Calculated properties

formula & symmetry & method & Y 4d projected DOS at the Fermi level (states/eV per Y atom) & Ge 4s projected DOS at the Fermi level (states/eV per Ge atom) & Ge 4p projected DOS at the Fermi level (states/eV per Ge atom) & P 3p projected DOS at the Fermi level (states/eV per P atom) & Se 4p projected DOS at the Fermi level (states/eV per Se atom) \\
\hline
Y8Ge3PSe4 & R-3m & r²SCAN & 0.24 & 0.001 & 0.086 & 0.036 & 0.036 \\